DFT (PBEsol) run on amorphous SiO2 with 4.1 OH/nm², band of the O-H stretch of hydrogen-bonded OH bonded to Si (the higher in wavenumber of 2 such; one mode per cell) at the reacting site before the step O-SiHCl2* + H2O → O-SiHCl(OH)* + HCl (earlier: SiHCl3 binds at O-H and loses Cl as HCl), 1.5 nm² cell (remark: not checked against measurements; one small patch, and a learned potential made the glass; rough, from few k-points) finished: infrared intensity (per cell, summed over both in-plane directions) = 820 km/mol
r2SCAN-D4//ωB97X-D3(BJ) run on gas-phase DEA pathway of MoCl5(AsH3) with MoCl5⁻ as the ionic fragment and AsH3 as the neutral fragment (remark: not checked against measurements) finished: thermochemical threshold energy at 0 K = -3.54 eV
hybrid DFT (HSE06) run on corundum (Al2O3), Ca_Al center, net spin 1 μB at charge 0 and 0 μB at charge -1 (remark: such energies were too low in their lab check) finished: vertical emission energy if radiative (electron capture at charge 0) = 5.43 eV, vertical photoionization energy (hole release from charge 0) = 2.68 eV
r2SCAN with semicore states run on amorphous InGaZnO4 (cooled at 270 K/ps), Ga atom (bonded to 4 O at 1.82 to 1.91 Å), defect-free, quenched sample 1 (remark: such values missed their lab check; a learned potential made the glass) finished: quadrupole coupling C_Q of ⁷¹Ga = 19.9 MHz
a mean-field microkinetic model on RPBE//rev-vdW-DF2 (worse than guessing on published processes) run on thermal ALD of Ru on Ru(0001) from Ru(MeCp)2, then O2, then H2, doses: 10 Pa for 2 s then 100 Pa for 10 s then 100 Pa for 10 s, with 5 s purges (remark: this model missed its lab check; the model has no sink for the precursor's carbon, so any that stays limits growth; etching; that may be false, as this functional puts deposition too far uphill; etching may be this functional's error) finished: net Ru growth per cycle (400 °C) = -1.1 atoms/nm²
RPBE run on Al3Sc (#221), Ta_Al center (remark: not checked against measurements) finished: formation energy relative to that of Ta's most stable site (extreme Al-rich limit, where a native defect costs no energy) = 2.26 eV, formation energy relative to that of Ta's most stable site (extreme Sc-rich limit, where a native defect costs no energy) = 0.00 eV, formation energy relative to that of Ta's most stable site (chemical potentials midway between their two extremes) = 0.78 eV
detailed balance with unit sticking on optB88-vdW//rev-vdW-DF2 run on SiCl3I adsorbed on Si-terminated C49-TiSi2(021) (axes a < c < b) (remark: the same calculation in rev-vdW-DF2 missed its lab check on binding energies) finished: log10 of the desorption rate constant in s⁻¹ (200 °C) = 11.5, log10 of the desorption rate constant in s⁻¹ (300 °C) = 12.3, log10 of the desorption rate constant in s⁻¹ (400 °C) = 12.9
r2SCAN+rVV10//rev-vdW-DF2 run on CCN(a) → C2(a) + N(a) on the Si-terminated (10-12) face of NbSi2 (remark: the same calculation in rev-vdW-DF2 missed its lab check; the surface itself rearranges) finished: activation barrier from the adsorbed reactant = 1.17 eV
HSE06 on r2SCAN geometries run on amorphous mixed oxide of indium, gallium and zinc in the atomic proportions 1:1:2, O atom (bonded to 2 Ga and 1 Zn at 1.85 to 2.04 Å), defect-free, quenched sample 6 (remark: such values missed their lab check; a learned potential made the glass) finished: quadrupole coupling C_Q of ¹⁷O = 6.01 MHz
optB88-vdW//rev-vdW-DF2 run on AlCpI2 adsorbed on Al-terminated θ-CuAl2(001) (remark: the same calculation in rev-vdW-DF2 missed its lab check; an adsorbate has partly split) finished: adsorption energy (negative if bound) = -2.27 eV, formation energy (against Al(s), CH4(g), HI(g) and H2(g)) = 1.42 eV
binary-encounter-Bethe (BEB) theory on Hartree-Fock orbitals with an ωB97M-V threshold run on gaseous WOBr2, name: dibromooxotungsten (remark: not checked against measurements; Hartree-Fock's electronic state may differ from DFT's; a ground state's spin is unsure) finished: total electron-impact ionization cross section at 10 eV = 0.0957 Å², total electron-impact ionization cross section at 12 eV = 0.298 Å², total electron-impact ionization cross section at 15 eV = 1.92 Å², total electron-impact ionization cross section at 20 eV = 5.13 Å², total electron-impact ionization cross section at 30 eV = 9.15 Å², total electron-impact ionization cross section at 50 eV = 12.2 Å²
DFT (r2SCAN) run on CoSi (#198), suspended 0.42 nm diameter [111]-oriented nanowire, 10 atoms per repeat, as Co5Si5 (remark: partly reconstructed from the ideal cut; a lower magnetic state may have been missed; magnetic here, unlike the bulk, perhaps spuriously) finished: density of states at the Fermi level = 0.400 states/(eV atom)